Simulation summary

When Co at the Ti position in tetragonal SrTiO<sub>3</sub> (charge state -1, total spin 2, approximate point group C1) is calculated with r2SCAN on HSE06 geometries (remark: the ground state is unsure; some of the distortion may be the host's own), the spin population summed over all Co atoms is 3.05 electrons, the spin population summed over all O atoms is 0.87 electrons, the spin population summed over all Sr atoms is -0.01 electrons and the spin population summed over all Ti atoms is 0.09 electrons.